DFT results

We ran r²SCAN on an Y6PdZn5(100) slab [Immm] (Y6PdZn5 termination above Y6PdZn5) and found that its mean in-plane tensile surface stress is 1.1 N/m.
We ran r2SCAN+rVV10 on an AgCuTiTe3(010) slab [C2/m] (AgCuTiTe3 termination above AgCuTiTe3) and found that its mean in-plane tensile surface stress is 0.2 N/m.
When a TaV2C(100) slab [Cmcm] (TaV2C termination above TaV2C) is calculated with r²SCAN, the mean in-plane tensile surface stress is 4.5 N/m.
When a CaZrRuO6(10-12) slab [P-31c] (O termination above O and O) is calculated with r²SCAN, the mean in-plane tensile surface stress is 0.0 N/m.
When the (001) surface of Hf2Cr2C3 [C2/m] (ending in Cr over C) is calculated with r²SCAN, the mean in-plane tensile surface stress is 0.7 N/m.
When a ScAu2(001) slab [I4/mmm] (Au termination above Sc) is calculated with r²SCAN, the mean in-plane tensile surface stress is 1.9 N/m.
We ran r²SCAN on a TmNiB4(010) slab [Pbam] (2 B termination above Tm) and found that its mean in-plane tensile surface stress is 2.4 N/m.
We ran r²SCAN on the (010) surface of Co3Al2Si3 [P-1] (ending in Si over Al) and found that its mean in-plane tensile surface stress is 3.6 N/m.